DFT results

crystal	space group	system	theory	result
La$_{2}$AlFeO$_{6}$	P4/mmm, No. 123	-	PBE	density of states within about 0.2 eV of the Fermi energy 0.277 states/eV per atom; spin polarization near the Fermi level -56.96 %; max. atomic spin moment m$_{s}$ 2.112 μ_B
nickel trialuminide	Imm2, No. 44	in the TiAl$_{3}$ lattice	PBE	density of states within about 0.2 eV of the Fermi energy 0.537 states/eV per atom; Fermi velocity averaged over the Fermi surface 6.811 10⁵ m/s; Drude plasma energy ħω_p averaged over directions 7.319 eV; directionally averaged resistivity–mean free path product 7.726 10⁻¹⁶ Ω m²
TiVN$_{2}$	Pmm2, No. 25	-	LDA	density of states within about 0.2 eV of the Fermi energy 0.791 states/eV per atom; Fermi velocity averaged over the Fermi surface 2.135 10⁵ m/s
HfZr$_{4}$CN$_{4}$	R3m, No. 160	under biaxial strain of -3% in the (0001) plane	PBE	density of states within about 0.2 eV of the Fermi energy 0.297 states/eV per atom; E$_{strain}$ 33.44 meV atom⁻¹; average of the two in-plane principal stresses (tension taken as positive) -15.16 GPa